MACE-MPA-0 (machine-learned potential) predicts that Sr2Au3Ag (Cm) has a softest optical mode frequency at q = 0 (negative if unstable) of 38.00 cm⁻¹.
TM gives a Se-for-Cl substitution (Se_Cl) (4-fold site) in RbAuCl4 (rubidium tetrachloroaurate(III)) (C2/c) (1 in 24) a total magnetization of the cell of 1 μ_B and a maximum local spin moment of 0.526 μ_B.
r2SCAN meta-GGA predicts that a (010)-oriented Ta4CN surface (C2/m) (6.2 Å film) has a surface energy γ of 3.40 J/m^2.
r2SCAN+SOC predicts that intermetallic LaYBi2 (R-3m) has a D(E) averaged from about 0.2 eV below to about 0.2 eV above EF of 0.151 states/eV per atom and a Fermi-surface average of vF of 6.098 10⁵ m/s.